Within DFT (PBEsol), the band of the antisymmetric C-H stretch of CH2 bonded to C and Ru (2 modes per cell) at the reacting site after the step O-H* + Ru(EtCp)(dmpd) → O-Ru(dmpd)* + EtCpH (dmpd = 2,4-dimethylpentadienyl) on α-cristobalite SiO2(101) with 4.9 single silanols per nm² (1.6 nm² cell) (remark: not checked against measurements; the product may have lower forms) is found to have an integrated IR absorption intensity per cell, polarised along the surface normal of 2.7 km/mol.
the reaction CH3N(CH)CH* → CH3NCH* + CH* on Pt(111) was studied in rev-vdW-DF2 (remark: not checked against measurements), where its reaction energy for separately adsorbed reactants and products equals -0.45 eV.
A Hf_W center in WC (space group P-6m2, hexagonal) (element-rich limits at μ_i = μ_i(pure element) or where a vacancy formation energy reaches zero, other compounds neglected) was studied in optB86b-vdW on r²SCAN geometries (remark: not checked against measurements; may not be converged with the cell's size), where its solution energy of Hf under W-rich conditions, relative to bulk Hf equals 0.68 eV and its solution energy of Hf under C-rich conditions, relative to bulk Hf equals 0.19 eV.
An ordered monolayer of the alkyne C10H18 (R-C≡CH → RCC* + ½ H2, R = octyl) on bare Ta(110) substrate (Γ = 4.35 molecules nm⁻², 1/cell) was studied in BEEF-vdW on rev-vdW-DF2 geometries (remark: this kind of calculation missed its lab check; such changes were mostly too negative), where its WF shift vs. uncoated substrate equals -0.91 eV.
Within r²SCAN+rVV10, the band of the C-C stretch of CH bonded to two C and Ir (mixed with the skeletal bend at Ir bonded to two C and 9 Ir; the 3rd highest in wavenumber of 3 such; one mode per cell) at the reacting site after the step RuCp2 → Ru(C5H5)* + C5H5* on adsorbate-free Ir(111) (1.0 nm² surface cell) (remark: not checked against measurements; the product may have lower forms) is found to have an integrated IR absorption intensity per cell, polarised along the surface normal of 0.9 km/mol.
the CH2CCHC/HfSi(210) adsorption system (Si-terminated surface, crystal axes chosen so that b < c < a) was studied in RPBE//rev-vdW-DF2 (remark: the same calculation in rev-vdW-DF2 missed its lab check), where its E_form using CH4 gas and H2 gas as references equals 5.62 eV.
Within r²SCAN+rVV10, the band of the torsion of SH2 bonded to Zn (one mode per cell) at the reacting site before the step S-H* + HfCl4 → S-HfCl3* + HCl on one-third dissociated H2S monolayer on zinc-blende ZnS(110) (one molecule per surface Zn, fragments SH and H) (1.2 nm² surface cell) is found to have a harmonic vibrational frequency of 334 cm-1 and a harmonic wavenumber with deuterium substituted for hydrogen of 240 cm-1.
a wurtzite Zn0.67Mg0.33O(0001) film sandwiched between C-terminated TaC(111) electrodes under short-circuit conditions (idealized single-domain stack with sharp interfaces, film of 8 cation planes with minority cations ordered in zigzag chains, its in-plane lattice imposed on TaC (NaCl prototype)) was studied in r²SCAN+rVV10 (remark: this method missed its lab check; a band edge is near the Fermi level in r2SCAN+rVV10, so carriers may spill into the film; includes any change in the interface's bonding), where its ferroelectric modulation of the electron barrier height (polarisation away from minus towards the electrode) equals -1.95 eV and its eff. screening length equals -0.095 Å.
Within r²SCAN+rVV10, the etch step (*Si)(*SiH)2Si(NH2) + HF(g) → (*Si)(*SiH)SiF(NH2) + *SiH2 (HF breaking the Si-Si chain bond) on (110)-oriented silicon in which every top surface atom carries one H atom (cell area 1.25 nm²) is found to have a Si-F distance at the transition state (a bond that the reaction forms) of 2.00 Å, a Si-H distance at the transition state (a bond that the reaction forms) of 1.70 Å, a fluorine–hydrogen separation in the transition state for the bond that breaks of 1.30 Å, a TS bond distance of the Si–Si bond cleaved in the reaction of 2.69 Å and a ν_imag(TS) (lower bound) of 872 cm-1.
Al-terminated D023-ZrAl3(110) covered by a NH3 adlayer (supercell area of 1.47 nm²) was studied in RPBE//rev-vdW-DF2 (remark: not checked against measurements), where its average adsorption energy per adsorbate at a coverage of 0.7 nm⁻² (negative if bound) equals -0.61 eV, its average adsorption energy per adsorbate at a coverage of 2.7 nm⁻² (negative if bound) equals -0.45 eV, its average adsorption energy per adsorbate at a coverage of 4.1 nm⁻² (negative if bound) equals -0.35 eV, its average adsorption energy per adsorbate at a coverage of 5.4 nm⁻² (negative if bound) equals -0.20 eV and its average adsorption energy per adsorbate at a coverage of 6.1 nm⁻² (negative if bound) equals -0.14 eV.
Within TASK on r²SCAN geometries, GaSb (F-43m) with Te on 3.12% of the Sb sites (5.5×10²⁰ cm⁻³) (periodic array of neutral dopants, at the undoped r2SCAN+rVV10 lattice, no spin-orbit coupling) (remark: not checked against measurements) is found to have a band velocity renormalization v/v_undoped at the Fermi surface (corrected for Brillouin-zone folding) of 0.97, a spectral weight of the unfolded band at the Fermi surface of 92 %, a fraction of the band's weight on tellurium at the Fermi surface of 3.4 % and a fraction of the band on the replaced host atom prior to doping, at the Fermi surface of 1.6 %.
gaseous MoCl3(NEtMe) (name: trichloro(ethylmethylamido)molybdenum) was studied in G0W0@ωB97X-D3(BJ)//ωB97X-D3(BJ) (remark: not checked against measurements), where its ionisation energy of occupied level 25, counted from the highest, degenerate levels grouped equals 25.0 eV and its ionisation energy of occupied level 26, counted from the highest, degenerate levels grouped equals 28.5 eV.
An O atom (of a hydroxyl; neighbours Zn at 2.09 Å (which has 4 O), In at 2.19 Å (6 O), In at 2.36 Å (6 O); H at 0.987 Å; 0.99 Å from the defect) at interstitial H (charge -1; as a hydroxyl; nearest metals Zn at 2.5 Å, Ga at 2.7 Å, In at 2.7 Å, Zn at 2.7 Å and In at 2.9 Å) in amorphous In-Ga-Zn oxide (In:Ga:Zn = 3:1:1) was studied in LAK ΔSCF on r²SCAN geometries (remark: a learned potential made the glass; it may ionize in a larger cell; metals trap two of the electrons, and in HSE06 such forms are almost never as stable as charge +1; without the cell's charged background, about 0.2 eV higher per unit of positive charge), where its O 1s BE shift vs. mean O BE of the defect-free film equals 0.47 eV.
a two-layer MoSSe stack with atomic planes Se, Mo, S, S, Mo, Se from bottom to top, in the intermediate stacking halfway between AbA BcB and AbA CaC (4 GPa pressure applied perpendicular to the layers, first letter is the lowest site, anion sites in capitals) was studied in HSE06-D3(BJ) on r²SCAN+rVV10 geometries (remark: not checked against measurements; sensitive to the layer spacing, which this method didn't relax), where its stacking energy (enthalpy) relative to AbA BcB equals 51.64 meV per unit cell.
Within ωB97M-V//r²SCAN+rVV10, the etch step *TiF + *O + HF(g) + HF(g) → *TiF-F + *O-H + HF(g) (HF splitting its H-F bond over TiF and O, with a second HF as the proton's relay) on fluorinated anatase TiO2(001) carrying 4.7 atop F per square nanometre (1.28 nm² supercell) (remark: not checked against measurements; a higher saddle may lie on the way; the saddle covers only a later part of the step; the saddle covers only part of the step) is found to have an activation energy of the reverse reaction, measured from an intermediate of 0.88 eV.
Within hybrid DFT (HSE06), a Cu_Al center in rhombohedral LaAlO3 (space group R-3c, rhombohedral) (total magnetic moment 2 μB for q = 0 and 1 μB for q = -1) (remark: from an extrapolated curve; such barriers missed their lab check, and real ones can be far lower) is found to have a classical barrier to electron trapping by the defect in charge state 0, from configuration-coordinate curves of 1.35 eV.
Within DFT (r2SCAN), the 12 O atoms (those within 4 Å of the defect) at an O vacancy holding one H (charge +1; as H on metal; the missing O was bonded to 2 Ga and 1 Zn; nearest metals Ga at 1.8 Å, Zn at 2.0 Å, Ga at 2.8 Å, Ga at 3.5 Å and Ga at 3.6 Å) in amorphous Ga-Zn-O with Ga:Zn = 1:1 (remark: not checked against measurements; a learned potential made the glass; without the cell's charged background, about 0.2 eV higher per unit of positive charge) is found to have a mean O 1s binding energy shift in the initial-state approximation, relative to the same atoms without the defect of 0.13 eV.
Within harmonic transition-state theory on rev-vdW-DF2, the MoO2Cl2 + SiCl3 → MoO2Cl + SiCl4 reaction with all species adsorbed on Si-terminated Mo5Si3(110) (remark: this method missed its lab check on barriers) is found to have a log10 of the forward rate constant in s⁻¹ at 200 °C, per site at unit coverages of 1.8, a log10 of the forward rate constant in s⁻¹ at 300 °C, per site at unit coverages of 3.8, a log10 of the forward rate constant in s⁻¹ at 400 °C, per site at unit coverages of 5.2 and a log10 of the reverse rate constant in s⁻¹ at 300 °C, per site at unit coverages of 10.0.
Within DFT (PBEsol), rock-salt MgO with 2 Y for Mg and 1 Mg vacancy in 16 formula units (lowest arrangement found, stress-free, space group C2, pseudocubic axes a ≤ b ≤ c, single domain at 0 K and fixed strain) (remark: the same calculation in r2SCAN+rVV10 missed its lab check; r2SCAN+rVV10 misses the rise in permittivity seen in real (Be,Mg)O films) is found to have a static relative permittivity ε_r (lowest principal value) of 12.2, a median eigenvalue of the static permittivity tensor ε_s of 13.8 and a largest principal static dielectric constant of 15.3.
Within rev-vdW-DF2, the reaction HCOOH* → CHOH* + O* on Ru(10-15) precovered with 5.9 C2H5 per nm² (1.35 nm² cell) (remark: the layer has a lower arrangement that the search missed; the layer rearranges into a higher form than its reference, and a lower one may exist; the search may have missed a lower arrangement of the layer) is found to have an O-C separation at the saddle point for the dissociating bond of 1.87 Å, a modulus of the imaginary harmonic frequency of the transition structure on a rigid slab of 308 cm-1, a Q_ads^TS (Bader, net) of -0.72 e and an E_ZPE(TS) − E_ZPE(IS) of -0.03 eV.
A Fe_i center in ZrSi2 (space group Cmcm, orthorhombic) was studied in PBEsol on r²SCAN geometries (remark: not checked against measurements), where its E_sol(Fe) vs. bulk Fe equals -1.17 eV.
Within HSE06 on r²SCAN geometries, an O atom (bonded to 3 Ga; 3.21 Å from the defect) at interstitial H (charge +1; as a hydroxyl; nearest metals Ga at 2.4 Å, Ga at 2.7 Å, Ga at 3.1 Å, Ga at 3.3 Å and Ga at 3.3 Å) in amorphous Ga2O3 (remark: such values missed their lab check; a learned potential made the glass) is found to have a NQCC C_Q for ¹⁷O of 6.98 MHz.
Within hybrid DFT (HSE06), Al_Sn-Zn_Sn in rutile SnO2 (space group P42/mnm, tetragonal) (charge -2, spin 1/2, about Cs symmetry, nucleus: O with 1 Al at 2.01 Å and 1 Sn at 2.15 Å, with the most spin) is found to have a smallest-magnitude principal value of the ¹⁷O hyperfine tensor of 80.6 MHz, an oxygen-17 hyperfine interaction tensor eigenvalue with the middle absolute value of 83.8 MHz, a ¹⁷O principal hyperfine coupling constant (largest in magnitude) of -319 MHz and a core spin-polarisation contribution to A_iso(¹⁷O) of 115 MHz.
The reaction Ca* + PMe3(g) → Ca(PMe3)* at a top Ca atom (originally bonded to 7 F) on CaF2(111) (1.52 nm² cell) was studied in HSE06-D3(BJ)//r²SCAN+rVV10 (remark: not checked against measurements), where its reaction energy for uptake of the ligand equals -0.77 eV.
the second transition state in the aqueous cleavage of the Si-O bond of Si(OH)2-O in the ring Si(OH)2O(SiH2O)3 (a cluster model of SiO2) by H2PO4⁻ (3 further explicit waters, etchant at 1 mol/L, associative path; at this point: H transfer) was studied in ωB97M-V/SMD//B3LYP-D4, where its Si(central)–O(leaving) Wiberg index equals 0.41, its q_IAO(central Si) equals 1.85 e and its net atomic charge of the leaving O from IAO population analysis equals -0.91 e.
The etch step *Ta + *OH + HCl(g) + H2O(g) → *Ta-Cl + H2O(g) + H2O(g) (HCl turning OH into H2O, with H2O as the proton's relay) on amorphous Ta2O5 with 4.7 OH per nm² (at a site with one Ta that starts bonded to O at 1.90, O at 1.90, O at 1.90, O at 2.04, O at 2.09 and O at 2.10 Å, 1.27 nm² cell) was studied in HSE06-D3(BJ)//r²SCAN+rVV10 (remark: not checked against measurements; a higher saddle may lie on the way; one patch of a glass that a learned potential made; the saddle covers only a later part of the step; the surface is metastable, as it has a lower form), where its ΔE‡ relative to the adsorbed reactants equals 0.14 eV and its ΔE_TS vs. isolated reactants equals -1.03 eV.
a tetragonal PbZr0.5Ti0.5O3(001) thin film (space group P4mm) with iridium (001) top and bottom electrodes shorted together (16 cation planes thick, ending in (Zr,Ti)O2 below and PbO above, ordered alloy, fcc Ir strained to fit the film, abrupt single-domain model, at the top electrode) was studied in RPBE on r²SCAN+rVV10 geometries (remark: the same calculation in r2SCAN+rVV10 missed its lab check; a band edge is near the Fermi level in r2SCAN+rVV10, so carriers may spill into the film; includes any change in the interface's bonding), where its ferroelectric modulation of the electron barrier height (polarisation away from minus towards the electrode) equals 0.08 eV.
C at a Si site of the [001] Σ5 (210) symmetric tilt grain boundary in C1 (CaF2-type) NiSi2 (one impurity atom per 1.30 nm²) was studied in DFT (PBEsol) (remark: not checked against measurements; the solute relaxes over 1 Å off that site), where its segregation energy from its most stable form, off the lattice sites beside an empty Si site, in bulk NiSi2 (negative if bound) (most stable site) equals -2.18 eV.
A Pb_Al center in ordered Ga0.75Al0.25P (space group P-43m, cubic) (chemically ordered alloy) was studied in DD-RSH-CAM (remark: this method missed its lab check on levels), where its spectral width of the emission at room temperature (h⁺ capture, initial q = 0) equals 0.27 eV.
Within r²SCAN on HSE06 geometries, vanadium (V, which isn't a vacancy) on Si's site next to interstitial C in 4H-SiC (space group P63mc) (4H polytype, charge +1, spin 1, on the quasi-cubic site of Si, about C3v symmetry, nucleus: Si with 4 C at 1.85 to 1.90 Å, 3.21 Å from the atom with the most spin, mean of 6 alike) (remark: the ground state is unsure; the isotropic part lacks core polarization) is found to have a ²⁹Si isotropic hyperfine coupling constant of -7.57 MHz and an anisotropic ²⁹Si hyperfine constant b (A∥ = a + 2b) of -0.42 MHz.
Within r²SCAN on HSE06 geometries, Sc on Hf's site in HfSiO4 (space group I41/amd) (charge +1, spin 1, about C1 symmetry, nucleus: Sc with 8 O at 2.05 to 2.77 Å, part of the defect, 2.29 Å from the atom with the most spin) (remark: a lower, rearranged state exists) is found to have a site spin magnetisation (Voronoi-cell integration) of -0.009 electrons.
Within hybrid DFT (HSE06), an Ag_Zr center in m-ZrO2 (charge +2, spin 1/2, about C1 symmetry, nucleus: O with 3 Zr at 2.07 to 2.13 Å, 2.67 Å from the atom with the most spin) (remark: a lower, rearranged state exists; the sign means little, as η is near 1) is found to have an eQV_zz/h at the ¹⁷O nucleus of -0.54 MHz and an EFG asymmetry parameter η of 0.93.